crystal  space group  system  method  density of states N(E) averaged over approximately EF ± 0.2 eV [states/eV per atom]
TaMoSe4  Cm  sheet, 1 layer  DFT (LDA)  0.576
hexagonal Bi1 In2  P6_3/mmc  -  DFT-PBE  0.396
HfTi2NbN4  C2/m  (010) surface, 4.6 Å film  r2SCAN+SOC  0.621
TiNbGe4  F222  -  DFT-PBEsol  0.345